Task: estimate the TM result for PdPtH₆ in R3̄.
Answer: electronic DOS in a window of about ±0.2 eV centered on the Fermi energy 0.146 states/eV per atom

Task: estimate the DFT-LDA result for Ti₃Al in Pm3̄m (same cell size and shape as Ti₃In).
Answer: electronic DOS in a window of about ±0.2 eV centered on the Fermi energy 1.028 states/eV per atom